When the hcp Ru(0001) / AlNi-terminated Cmmm Ni5Al3(001) junction (bottom-up sequence, lattice matching 15:4 (surface cells), largest strain 2.7%, in-plane rotation of close-packed rows 14° per successive crystal) is calculated with r²SCAN (remark: this method missed its lab check; an idealized interface; it has moments that may be an artifact), the interfacial work of adhesion, Ni5Al3 overlayer on Ru is 4.09 J/m2.
We ran RPBE on the bcc Mo(110) / ThSi2-type LaSi2(100) junction (bottom-up sequence, lattice matching 26:3 (surface cells), largest strain 1.4%, in-plane rotation of close-packed rows 7° per successive crystal) (remark: the same calculation in r2SCAN missed its lab check; an idealized interface; a layer is distorted or partly rebuilt; a lower structure may exist) and found that its interfacial work of adhesion, LaSi2 overlayer on Mo is 2.41 J/m2.
We ran RPBE on the B20 CoSi(001) / 7 atomic planes of N-terminated rock-salt TaN(111) / B20 CoSi(001) junction (listed from the bottom up, matched at 5:12:5 surface cells, strained by up to 2.7%, each crystal's close-packed rows turned from the last one's by 7° then 7°) (remark: the same calculation in r2SCAN missed its lab check; an idealized interface; a layer is distorted or partly rebuilt; counted to the lower form of the bare face) and found that its Wad at the lower CoSi/TaN interface is 0.85 J/m2 and its W_adh of the upper CoSi on TaN is 0.90 J/m2.
When the Al-terminated θ-CuAl2(110) / 7 atomic planes of Ti-terminated rock-salt TiN(111) / Al-terminated θ-CuAl2(110) junction (bottom-up layer order, 7:19:7 surface meshes in the common cell, largest strain 1.8%, in-plane misorientation of close-packed rows 10° between layers 1 and 2 and 10° between layers 2 and 3) is calculated with r²SCAN (remark: this method missed its lab check; an idealized interface; a lead's crystal is distorted beside the interface), the Wad at the lower CuAl2/TiN interface is 3.12 J/m2.